| Crystal | Case | Functional | Remark | Binding energy offset of the ruthenium 3d5/2 photoemission peak from the substrate's own peak [eV] |
|---|---|---|---|---|
| clean (110)-oriented RuAl surface | surface Ru atom (bonded to 6 Al and 4 Ru, and to 2 C of the adsorbate; 0.1 Å above the adsorbate-free surface's top heavy atom; one of 2 alike) beside intact adsorbed HfCp(NMe2)3, at a coverage of 1.00/nm² | PBEsol ΔSCF on r2SCAN+rVV10 geometries | its lab check passed, but had no case like this; partly dissociated, with a bond stretched by over 18%; at best metastable, as a reacted form is lower | 0.23 |